We ran r2SCAN+rVV10 on IrSbAs [P21/c] and found that its calculated density is 10.88 g/cm^3 and its crystal binding energy relative to isolated atoms is 4.90 eV atom⁻¹. In experiments on it, the density is 11.04 g/cm³ (arsenopyrite, 298 K).
When Cs3CuO3 [No. 2] is calculated with r2SCAN+U, the calculated density is 5.32 g/cm^3.